amorphous Ga-Zn oxide (Ga:Zn = 1:1), O atom (bonded to 2 Ga; to 2 Ga and 1 Zn without the defect; 1.58 Å from the defect) at interstitial H (charge -1; as a hydroxyl; nearest metals Zn at 2.2 Å, Ga at 2.5 Å, Zn at 2.5 Å, Zn at 2.7 Å and Ga at 3.0 Å)
functional: DFT (r2SCAN)
remark: not checked against measurements; a learned potential made the glass; metals trap two of the electrons; without the cell's charged background, about 0.2 eV higher per unit of positive charge; with the core hole its sign may differ
initial-state O 1s binding-energy shift (relative to its element's mean in the defect-free film): -0.69 eV
initial-state O 1s binding-energy shift (relative to the same atom without the defect): -0.81 eV

amorphous In-Zn oxide (In:Zn = 1:5), O atom (bonded to 1 In and 3 Zn; 3.72 Å from the defect) at an O vacancy (charge +2; the missing O was bonded to 4 Zn; nearest metals Zn at 1.9 Å, Zn at 2.0 Å, Zn at 2.1 Å, Zn at 2.9 Å and Zn at 3.3 Å)
functional: DFT (r2SCAN)
remark: not checked against measurements; a learned potential made the glass; without the cell's charged background, about 0.2 eV higher per unit of positive charge; with the core hole its sign may differ
initial-state O 1s binding-energy shift (relative to its element's mean in the defect-free film): -0.20 eV
initial-state O 1s binding-energy shift (relative to the same atom without the defect): -0.22 eV